Calculated properties

| Formula | Symmetry | Functional | Result |
|---|---|---|---|
| Ag5AsSe4Cl2 | Amm2 | r²SCAN+rVV10 | band centre from the valence band top (filled shells, Se 4p) -2.88 eV; electrons per atom (filled shells, Cl 3p) 5.6; band centre from the valence band top (filled shells, Cl 3p) -3.36 eV |
| K3NpSb2Se6 | C2/m | r²SCAN+rVV10 | band centre from the valence band top (filled shells, Sb 5s) -8.49 eV; electrons per atom (filled shells, Sb 5p) 2.3; electrons per atom (filled shells, Se 4p) 4.8; band centre from the valence band top (filled shells, Se 4p) -2.66 eV |
| KNa2Sn2Cl7 | Imm2 | r²SCAN+rVV10 | band centre from the valence band top (filled shells, Cl 3p) -3.41 eV |
| KLiTlBr3 | P21/m | r²SCAN+rVV10 | band centre from the valence band top (filled shells, Br 4p) -1.55 eV |
| ordered PbI₀.₇₅Br₁.₂₅ | P3m1 | r²SCAN+rVV10 | band centre from the valence band top (filled shells, Br 4p) -1.84 eV |
| Fr₂PbPoSe | P2₁/m | r²SCAN+rVV10 | band centre from the valence band top (filled shells, Se 4p) -1.20 eV |
| HgUBr₃ | R3̄ | r²SCAN+rVV10 | band centre from the valence band top (filled shells, Br 4p) -4.03 eV |
| RbK2PuBr6 | P21/c | r²SCAN+U | band centre from the valence band top (filled shells, Pu 5f) -0.56 eV; electrons per atom (filled shells, Br 4p) 5.5; band centre from the valence band top (filled shells, Br 4p) -1.92 eV |